PBEsol on HSE06 geometries gives Ca on Hf's site next to N on O's site in monoclinic HfO2 in P21/c (charge 0, spin 1/2, on the O site with 3 Hf at a mean 2.08 Å, about C1 symmetry, nucleus: Hf with 7 O at 2.07 to 2.24 Å and 1 N at 2.28 Å, 2.28 Å from the atom with the most spin) a spin density integrated over the atom's Voronoi cell of -0.008 electrons.
PBEsol on HSE06 geometries gives Cu on Si's site in 3C-SiC in F-43m (3C polytype, charge 0, spin 3/2, about Td symmetry, nucleus: Cu with 4 C at 2.01 Å, part of the defect and with the most spin) a spin density integrated over the atom's Voronoi cell of 0.631 electrons.
DD-PBE0 on HSE06 geometries predicts that the complex formed by a substitutional tellurium impurity and a substitutional germanium impurity in elemental silicon-I (charge +1, spin 1/2, about C3v symmetry, nucleus: Si with 3 Si at 2.33 to 2.34 Å and 1 Te at 2.64 Å, 4.39 Å from the atom with the most spin, mean of 3 alike) (remark: probably depends on the cell's size; sensitive to the k-mesh) has a spin density integrated over the atom's Voronoi cell of 0.078 electrons.